Simulation summary

2-atom Rh cluster on the bare AlN(10-10) surface, best structure from the search, no reaction with the substrate by GGA-PBEsol (remark: the same calculation in r2SCAN+rVV10 missed its lab check) -> per-atom dissociation energy of the supported cluster into isolated adatoms 0.55 eV, dissociation energy for loss of one atom as an isolated adatom 1.10 eV, excess energy per atom relative to the bulk metal 2.04 eV, Eb = (E_slab + n E_atom − E_cluster/slab)/n 4.63 eV
a 4-atom Sb cluster on Cu(111), lowest form found, unreacted with the surface by RPBE (remark: the same calculation in r2SCAN+rVV10 missed its lab check) -> per-atom dissociation energy of the supported cluster into isolated adatoms 0.26 eV, dissociation energy for loss of one atom as an isolated adatom 0.28 eV, Eb = (E_slab + n E_atom − E_cluster/slab)/n 2.85 eV, splitting energy into 2-atom + 2-atom adsorbed clusters 0.49 eV
cluster of 4 Al atoms on a WS2 monolayer, best structure from the search, no reaction with the substrate by rev-vdW-DF2 (remark: the same calculation in r2SCAN+rVV10 missed its lab check) -> per-atom dissociation energy of the supported cluster into isolated adatoms 0.79 eV, excess energy per atom relative to the bulk metal 1.37 eV, Eb = (E_slab + n E_atom − E_cluster/slab)/n 1.97 eV, splitting energy into 2-atom + 2-atom adsorbed clusters 2.14 eV
4-atom antimony cluster supported on bare β-Mo2N(001), best structure from the search, no reaction with the substrate by GGA-PBEsol (remark: the same calculation in r2SCAN+rVV10 missed its lab check) -> per-atom dissociation energy of the supported cluster into isolated adatoms -0.53 eV, dissociation energy for loss of one atom as an isolated adatom -0.29 eV, Eb = (E_slab + n E_atom − E_cluster/slab)/n 4.39 eV, splitting energy into 2-atom + 2-atom adsorbed clusters 1.30 eV
In4 cluster adsorbed on clean alpha-Al2O3(0001), best structure from the search, no reaction with the substrate by GGA-PBEsol (remark: the same calculation in r2SCAN+rVV10 missed its lab check; the flat form isn't level) -> per-atom dissociation energy of the supported cluster into isolated adatoms 0.58 eV, dissociation energy for loss of one atom as an isolated adatom 1.16 eV, Eb = (E_slab + n E_atom − E_cluster/slab)/n 2.20 eV, splitting energy into 2-atom + 2-atom adsorbed clusters 0.65 eV
cluster of 5 Rh atoms on a MoSe2 monolayer, best structure from the search, no reaction with the substrate by GGA-PBEsol (remark: the same calculation in r2SCAN+rVV10 missed its lab check) -> per-atom dissociation energy of the supported cluster into isolated adatoms 0.85 eV, dissociation energy for loss of one atom as an isolated adatom 1.37 eV, excess energy per atom relative to the bulk metal 2.29 eV, Eb = (E_slab + n E_atom − E_cluster/slab)/n 4.39 eV
a 5-atom Rh cluster on β-Si3N4(10-10) with 4.5 NH2 and 4.5 NH per nm², lowest form found, unreacted with the surface by r2SCAN+rVV10 (remark: this method missed its lab check; an atom lies within the surface; may include a change of the surface itself) -> per-atom dissociation energy of the supported cluster into isolated adatoms 1.43 eV, dissociation energy for loss of one atom as an isolated adatom 2.05 eV
Ir_2 supported on non-terminated Si(100) with a p(2×2) buckled-dimer structure, putative ground state, reactive adsorption included by r2SCAN+rVV10 (remark: this method missed its lab check; an atom lies within the surface; may include a change of the surface itself; it reacts with the surface, and a lower structure may well be missing; the program warned about an electronic state) -> per-atom dissociation energy of the supported cluster into isolated adatoms 0.52 eV
6-atom Cu cluster on bare Si0.5Ge0.5(100), with buckled dimers (p(2×2)), best structure from the search, no reaction with the substrate by r2SCAN+rVV10 (remark: this method missed its lab check) -> per-atom dissociation energy of the supported cluster into isolated adatoms 0.46 eV, excess energy per atom relative to the bulk metal 0.59 eV, Eb = (E_slab + n E_atom − E_cluster/slab)/n 3.54 eV, splitting energy into 4-atom + 2-atom adsorbed clusters 0.56 eV, splitting energy into 3-atom + 3-atom adsorbed clusters 0.53 eV
6-atom Au cluster on the bare GaN(10-10) surface, best structure from the search, no reaction with the substrate by r2SCAN+rVV10 (remark: this method missed its lab check; a larger cell may hold a lower, longer shape) -> per-atom dissociation energy of the supported cluster into isolated adatoms 0.81 eV, dissociation energy for loss of one atom as an isolated adatom 0.94 eV, excess energy per atom relative to the bulk metal 0.72 eV, Eb = (E_slab + n E_atom − E_cluster/slab)/n 3.10 eV, splitting energy into 4-atom + 2-atom adsorbed clusters 0.70 eV, splitting energy into 3-atom + 3-atom adsorbed clusters 1.07 eV
3-atom Co cluster on the bare RuO2(110) surface, best structure from the search, no reaction with the substrate by r2SCAN+rVV10 (remark: this method missed its lab check; rests on an intact structure that is metastable against reacting with the surface; the slab's magnetism may be an artefact) -> per-atom dissociation energy of the supported cluster into isolated adatoms 0.27 eV, dissociation energy for loss of one atom as an isolated adatom 0.60 eV, Eb = (E_slab + n E_atom − E_cluster/slab)/n 3.93 eV
a 5-atom Bi cluster on bare cubic TaN(100), distorted, lowest form found, unreacted with the surface by GGA-PBEsol (remark: the same calculation in r2SCAN+rVV10 missed its lab check; a larger cell may hold a lower, longer shape; a soft, vacancy-free slab, unlike the real crystal) -> per-atom dissociation energy of the supported cluster into isolated adatoms 0.30 eV, dissociation energy for loss of one atom as an isolated adatom 0.06 eV, Eb = (E_slab + n E_atom − E_cluster/slab)/n 3.27 eV, splitting energy into 3-atom + 2-atom adsorbed clusters 0.10 eV